Computed values

r2SCAN on r2SCAN+rVV10 geometries predicts that a surface Rh atom (bonded to H and 9 Rh; level with the adsorbate-free surface's top heavy atom; one of 6 alike) beside reacted AsH3 (split into As (on Rh) and 3 × H (on Rh)) on bare Rh(111) slab (coverage 1.01 per nm²) (remark: other products may be lower) has a Bader charge of Rh (ground state) of 0.00 e and a Bader charge of Rh (with the core hole, counting its charge) of -0.12 e.